Calculated properties

HSE06-D3(BJ)//r2SCAN+rVV10 predicts that the reaction In(tfac)2* + F* → In vacancy + InF(tfac)2(g) (tfac = trifluoroacetylacetonate) at a top In atom (originally bonded to 3 O and 3 F) on fluorinated (111) surface of cubic bixbyite In2O3, 3.4 F atoms/nm² (1.78 nm² slab cell) (remark: not checked against measurements; a state may be metastable) has a desorption energy of the volatile etch product of 4.94 eV.
HSE06-D3(BJ)//r2SCAN+rVV10 predicts that the reaction Sn(PEt3)2* + 4 F* → Sn vacancy + SnF4(PEt3)2(g) at a top Sn atom (originally bonded to 6 F) on SnF4 (001) (1.65 nm² slab cell) (remark: not checked against measurements; a state may be metastable) has a desorption energy of the volatile etch product of 3.53 eV.
rev-vdW-DF2//r2SCAN+rVV10 gives the reaction Hf(CH3COO)* + 3 F* → Hf vacancy + HfF3(CH3COO)(g) at a top Hf atom (originally bonded to 6 F; already out on the surface, 6.3 Å from its lattice site) on fluorinated monoclinic HfO2(-111), with 18.3 F per nm² (in a rebuilt form of the surface, 1.31 nm² cell) (remark: not checked against measurements; the surface has many rebuilt forms, and lower ones may exist; the surface is metastable, as it has a lower form) a desorption energy of the volatile etch product of 2.55 eV.
RPBE//r2SCAN+rVV10 predicts that the reaction La(SCH3)3* → La vacancy + La(SCH3)3(g) at a top La atom (originally bonded to 8 Cl) on LaCl3 (10-10) (1.96 nm² slab cell) (remark: not checked against measurements) has a desorption energy of the volatile etch product of 2.92 eV.
rev-vdW-DF2//r2SCAN+rVV10 predicts that the reaction Zr(NMe3)* + 4 F* → Zr vacancy + ZrF4(NMe3)(g) at a top Zr atom (originally bonded to 6 F) on (100) surface of β-ZrF4 (1.54 nm² slab cell) (remark: not checked against measurements) has a desorption energy of the volatile etch product of 3.03 eV.
ωB97M-V//r2SCAN+rVV10 gives the reaction Al(HCOO)3* → Al vacancy + Al(HCOO)3(g) at a top Al atom (originally bonded to 6 F) on α-AlF3(01-12), six-coordinated site (1.92 nm² slab cell) (remark: not checked against measurements; a state may be metastable) a desorption energy of the volatile etch product of 6.56 eV.
HSE06-D3(BJ)//r2SCAN+rVV10 gives the reaction Ga(C2H5)3* → Ga(C2H5)3(g) at the added Ga atom (originally bonded to 6 F) on (01-12) surface of GaF3 with one extra GaF3 unit (2.01 nm² slab cell) (remark: not checked against measurements; a state may be metastable) a desorption energy of the volatile etch product of 2.20 eV.
HSE06-D3(BJ)//r2SCAN+rVV10 gives the reaction CdH* + F* → Cd vacancy + CdHF(g) at a top Cd atom (originally bonded to 7 F) on CdF2 (111) (1.50 nm² slab cell) (remark: not checked against measurements; a state may be metastable) a desorption energy of the volatile etch product of 2.81 eV.
RPBE//r2SCAN+rVV10 predicts that the reaction CoH2* → CoH2(g) at the added Co atom (originally bonded to 4 Cl) on (10-14) surface of CoCl2 with one extra CoCl2 unit (1.49 nm² slab cell) (remark: not checked against measurements; a state may be metastable; another spin state is close in energy; its electronic state is in doubt) has a desorption energy of the volatile etch product of 1.91 eV.
ωB97M-V//r2SCAN+rVV10 predicts that the reaction Y(hfac)* + 2 F* → YF2(hfac)(g) at the added Y atom (originally bonded to 6 F) on (010) surface of YF3 with one extra YF3 unit (1.66 nm² slab cell) (remark: not checked against measurements) has a desorption energy of the volatile etch product of 3.20 eV.
ωB97M-V//r2SCAN+rVV10 gives the reaction Mg(tfac)2* → Mg vacancy + Mg(tfac)2(g) (tfac = trifluoroacetylacetonate) at a top Mg atom (originally bonded to 5 Cl) on MgCl2 (10-14) (1.56 nm² slab cell) (remark: not checked against measurements) a desorption energy of the volatile etch product of 2.56 eV.
RPBE//r2SCAN+rVV10 gives the reaction Sn(dmae)* + 3 F* → Sn vacancy + SnF3(dmae)(g) (dmae = 2-dimethylaminoethoxide) at a top Sn atom (originally bonded to 5 O and 1 F) on fluorinated rutile SnO2(110), with 9.3 F per nm² (1.29 nm² cell) (remark: not checked against measurements; a ligand is more a radical than an anion; a state may be metastable; its electronic state is in doubt; sensitive to the slab's thickness) a desorption energy of the volatile etch product of 2.71 eV.
HSE06-D3(BJ)//r2SCAN+rVV10 gives the reaction Mg* + 2 F* → Mg vacancy + MgF2(g) at a top Mg atom (originally bonded to 3 O and 3 F) on fluorinated MgO(111), with 13.1 F per nm² (1.22 nm² slab cell) (remark: not checked against measurements) a desorption energy of the volatile etch product of 7.12 eV.
ωB97M-V//r2SCAN+rVV10 gives the reaction Zn(OH)2* → Zn vacancy + Zn(OH)2(g) at a top Zn atom (originally bonded to 5 F) on ZnF2 (110) (1.65 nm² slab cell) (remark: not checked against measurements) a desorption energy of the volatile etch product of 4.31 eV.
r2SCAN+rVV10 predicts that the reaction Al(CH3COO)* + 2 F* → Al vacancy + AlF2(CH3COO)(g) at a top Al atom (originally bonded to 3 F and 3 O) on fluorinated α-Al2O3(0001), with 10.2 F per nm² (in a rebuilt form of the surface, 1.37 nm² cell) (remark: not checked against measurements; the surface has many rebuilt forms, and lower ones may exist) has a desorption energy of the volatile etch product of 5.66 eV.
rev-vdW-DF2//r2SCAN+rVV10 predicts that the reaction CuCl(py)* + H* (on O) → Cu vacancy holding 1 H + CuCl(py)(g) (py = pyridine) at a top Cu atom (originally bonded to 1 O) on bare Cu2O(111) (1.24 nm² cell) (remark: not checked against measurements; its electronic state is in doubt) has a desorption energy of the volatile etch product of 2.45 eV.